r2SCAN+rVV10 predicts that a LaCu₂(0001)/Sr₄P₂O(101) junction (remark: this method failed a lab check: work of separation) has a work of separation per unit area of 1.36 J/m².
r2SCAN+rVV10 with HSE06 band edges gives Fm-3m Ag(110) on Aem2 Bi2TeO5(100) (remark: this method failed a lab check: a barrier's change between two metals on one substrate) a ΦBn of 0.576 eV and a ΦBp of 2.51 eV.